{"compound": "β-Si3N4 (0001) with surface densities of 6.0 nm⁻² for NH2 and 6.0 nm⁻² for NH", "system": "N atom (in Cl2H2NZr; bonded to 2 H and Zr) of the adsorbed product of the step N-ZrCl3* + NH3 → N-ZrCl2(NH2)* + HCl (earlier: ZrCl4 binds at N-H and loses Cl as HCl), coverage 0.67 per nm²", "method": "PBEsol ΔSCF on r2SCAN+rVV10 geometries", "remark": "its lab check passed, but had no case like this; the product may have lower forms", "N 1s core-electron binding energy (CEBE) from the adsorbate-free substrate's vacuum level on a scale anchored to one measured line [eV]": 400.96, "nitrogen 1s core-electron binding energy shift (ΔCEBE) from the same level in the substrate [eV]": 0.41}
{"compound": "a 3-atom Ta cluster on graphene", "system": "unreacted with the surface", "method": "PBEsol", "remark": "the same calculation in r2SCAN+rVV10 missed its lab check", "energy of the heaped or upright form less the flat-lying form [eV]": 1.25}